{"compound": "CH3CH(CH3)NC(CH3)NC(CH3)CH3 adsorbed on Co/Si-terminated CoSi(100)", "method": "rev-vdW-DF2", "C–H bond length in the adsorbate [angstrom]": 1.14}
{"compound": "gaseous GeEt2Cl2", "system": "name: dichlorodiethylgermane", "method": "binary-encounter-Bethe (BEB) theory on Hartree-Fock orbitals with an ωB97M-V threshold", "remark": "not checked against measurements", "total ionization cross section at an incident electron energy of 100 eV [Å²]": 19.2, "total ionization cross section at an incident electron energy of 200 eV [Å²]": 14.9, "total ionization cross section at an incident electron energy of 500 eV [Å²]": 8.61, "total ionization cross section at an incident electron energy of 1000 eV [Å²]": 5.18}
{"compound": "MoNF bound to the (001) face of β-Mo2N terminated by both molybdenum and nitrogen", "method": "rev-vdW-DF2", "net charge of the adsorbed species by Bader analysis [e]": -0.70, "Δφ on adsorption at 1.08 nm² per adsorbate [eV]": 0.72, "highest adsorbate normal-mode frequency (harmonic approximation) [cm⁻¹]": 736}
{"compound": "amorphous MoO3, OH coverage 4.1 nm⁻² (native MoOx model)", "system": "reaction MoCp2H2 → MoH(C5H5)2* + H* (MoCp2H2 = bis(cyclopentadienyl)dihydridomolybdenum), slab cell with a surface area of 1.46 nm²", "method": "rev-vdW-DF2//r2SCAN+rVV10", "remark": "r2SCAN+rVV10 missed its lab check on barriers; one patch of a glass that a learned potential made; the path was followed in a higher electronic state", "activation energy from the adsorbed state [eV]": 0.89, "E_TS − E(separated reactants) [eV]": -0.78}
{"compound": "the gas-phase reaction Ru(acac)3 + NH3 → Ru(NH2)(acac)2 + Hacac", "system": "acac: acetylacetonato", "method": "ωB97M-V//PBE0-D3(BJ)", "remark": "not checked against measurements", "heat of reaction at 298 K (ΔH, negative if exothermic) [kJ mol⁻¹]": 134.1, "Gibbs free energy change of the reaction at 298 K and 1 bar [kJ mol⁻¹]": 116, "Gibbs free energy change of the reaction at 500 K and 1 bar [kJ mol⁻¹]": 103, "Gibbs free energy change of the reaction at 700 K and 1 bar [kJ mol⁻¹]": 89}
{"compound": "reaction AlH2(N(CH3)3)* → AlH2* + N(CH3)3* on Al-terminated θ-CuAl2(001)", "method": "rev-vdW-DF2", "remark": "this method puts whole depositions too far uphill", "reaction energy relative to isolated adsorbed species, without coadsorbate interactions [eV]": 0.05}
{"compound": "tetragonal SrIrGe3 (strontium iridium germanide)", "space_group": "I4mm, No. 107", "system": "at the r2SCAN equilibrium geometry", "method": "r2SCAN+SOC + Boltzmann transport with a constant mean free path", "remark": "the same calculation in r2SCAN missed its lab check; the mean Hall coefficient's sign depends on the scattering that is assumed", "low-field Hall coefficient R_0 for H ∥ a at T = 295 K [×10⁻¹⁰ m³/C]": -0.416, "low-field ordinary Hall coefficient R_H at 295 K for B ∥ c [×10⁻¹⁰ m³/C]": 1.38, "orientation-averaged normal Hall coefficient at 295 K (low field, negative for n-type conduction) [×10⁻¹⁰ m³/C]": 0.181}
{"compound": "gas-phase reaction Hf(NHtBu)(OMe)3 → Hf(NH2)(OMe)3 + Me2C=CH2", "method": "PBE0-D3(BJ)", "remark": "not checked against measurements", "single-step enthalpy barrier at 298 K [kJ mol⁻¹]": 282.3, "single-step entropy of the transition state relative to the reactants at 298 K and 1 bar [J/(mol K)]": 2}
{"compound": "hydrogen interstitial (H_i) in a-In-Ga-Zn-O with In:Ga:Zn = 10:1:1", "system": "E_F at the CBM, referenced to ½H2", "method": "HISS", "remark": "a learned potential made the glass; not checked against measurements", "standard deviation over samples of the formation energy at the most stable site, charge +1 [eV]": 0.14, "standard deviation across samples of the formation energy at the most stable site in charge state -1 (hydride only for charge -1) [eV]": 0.24}
{"compound": "amorphous Si3N4 with surface densities of 4.3 NH2 and 4.3 NH per nm²", "system": "reaction N-H* + Ru(EtCp)2 → N-Ru(EtCp)* + EtCpH (Ru(EtCp)2 = bis(ethylcyclopentadienyl)ruthenium) at a full inhibitor layer of butanoic acid (bound by nPrCOOH + NH2* → C4H7O2* + NH3; 4.3 per nm²), less one molecule per cell,, 10 Pa gas pressure, 1.16 nm² cell", "method": "transition-state theory on ωB97M-V//r2SCAN+rVV10", "remark": "not checked against measurements; an unconfirmed saddle; its edge-sharing tetrahedra may be unusually reactive; one patch of a glass that a learned potential made; the separated products may be too high; the slab has a lower form; with estimated vibrations", "log10 of the net rate per site in s⁻¹ at 150 °C, ignoring competing reactions": -40.9, "log10 of the net rate per site in s⁻¹ at 250 °C, ignoring competing reactions": -33.4, "log10 of the net rate per site in s⁻¹ at 350 °C, ignoring competing reactions": -28.3}
{"compound": "gaseous MoO2ClBr", "system": "name: bromochlorodioxomolybdenum", "method": "CCSD(T)//ωB97X-D3(BJ)", "remark": "not checked against measurements", "first vertical ionization energy [eV]": 11.42, "adiabatic ionization energy [eV]": 11.13, "EA_vert [eV]": 1.91, "adiabatic electron affinity (AEA) [eV]": 2.63, "negative-ion vertical detachment energy [eV]": 2.98}
{"compound": "hexagonal MoSi2", "system": "point defect I(Si), chemical potentials referenced to the elemental phases", "method": "rev-vdW-DF2 with HSE06 band edges", "remark": "an unsure finite-size correction; not checked against measurements", "formation energy with the Fermi level at midgap [eV]": 7.12, "preferred defect charge q with the electron chemical potential at mid-gap [e]": -1}